interstitial H near the interface of amorphous Al2O3 on amorphous InGaZn4O7, 3.9 Å into the amorphous Al2O3 from interface 1, bonded to 1 O at charge +1, bonded to 2 Al at charge -1 by TASK (remark: one site in one model; a metastable level in HSE06; the same calculation in HSE06 missed its lab check) → defect level (0/-1) above EV of a-InGaZn4O7 0.73 eV